| crystal | space group | system | functional | remark | result |
|---|---|---|---|---|---|
| Mg4In5Ga | P-1 | - | r2SCAN meta-GGA | - | density of states within about 0.2 eV of the Fermi energy 0.343 states/eV per atom |
| LaPd6Bi | P4/mmm | - | DFT (PBEsol) | - | density of states within about 0.4 eV of the Fermi energy 0.355 states/eV per atom |
| cubic YZrZn₄ | F4̄3m, #216 | neutral Y vacancy, 24-atom simulation cell, with respect to the elemental phases | DFT-LDA | doubtful: it includes the strain energy of another functional's geometry | defect formation enthalpy ΔH_f 2.3 eV |
| tetragonal MoWFe₆Si₄ | I4/mmm, #139 | - | r2SCAN meta-GGA | - | atomic volume 11 Å³ per atom |
| rhombohedral SrPdNiZn (112̄0) surface | R3m, #160 | film 4.3 angstroms in thickness | r2SCAN meta-GGA | - | density of states within about 0.2 eV of the Fermi energy 0.584 states/eV per atom |
| GeSi7 | Pmn21 | P substituting for Ge, 1 in 4 | HSE06 hybrid DFT | doubtful | substitution energy E_sub 0.4 eV |
| triclinic LiCdBO₃ (001) surface | P1̄, #2 | film 16.5 angstroms in thickness | rVV10 | doubtful: it includes the strain energy of another functional's geometry | surface formation energy 0.5 J m-2 |
| orthorhombic AuBiOS | Cmme, #67 | O-site N, doped with 12.5% nitrogen | r2SCAN meta-GGA | - | density of states within about 0.4 eV of the Fermi energy 0.130 states/eV per atom |
| Ca₃IrAl₃Si₂ | - | (101̄0) slab, approximately 12 Å thick, indexed in the ordered unit cell, with Ba on the outermost Ca sites | DFT-LDA | - | density of states within about 0.2 eV of the Fermi energy 0.623 states/eV per atom |
| trigonal V₂W (101̄0) surface | P3̄m1, #164 | film 7.3 angstroms in thickness | r2SCAN meta-GGA | - | work function Φ 3.9 eV |
| KLiO | Cmce | (001) surface, 12.8 Å film | HSE06 hybrid DFT | - | computed direct band gap 3.253 eV |
| W₂Al | - | (112̄0) slab, around 13 Å thick, {110} surface in the parent cubic setting, substitutional Ge on the outermost Al sites | DFT (PBEsol) | - | ⟨d_NN⟩ 2.621 Å; thickness between the outermost atoms 11.41 Å; shortest interatomic distance between a substituted site and the remainder of the film 2.803 Å |